DFT results

With DFT-PBEsol, we obtain for ordered InPSTe<sub>0.5</sub>Se<sub>2.5</sub> (P1) a formation energy per atom of -0.24 eV per atom.